{"compound": "one CH4 molecule on free-standing monolayer h-BN with a ten-atom hole (two fused rings) whose 8 rim atoms each carry one H", "system": "the relaxed defect's two sides differ, and one is called the upper, in its physisorption well on the upper side", "method": "r2SCAN+rVV10", "height of its centre of mass above the sheet's mid-plane [Å]": 2.02, "lateral distance of its centre of mass from the defect's centre [Å]": 0.15, "Bader charge of the molecule [e]": 0.00, "shortest distance from the molecule's C to the sheet's H [Å]": 2.86, "shortest distance from the molecule's H to the sheet's H [Å]": 2.41, "longest C-H bond length in the molecule [Å]": 1.092}